Calculated properties

PBEsol run on InGaAlAs3 (space group Cm, monoclinic) finished: mean distance between the arsenic site and the 4 closest atoms = 2.517 Å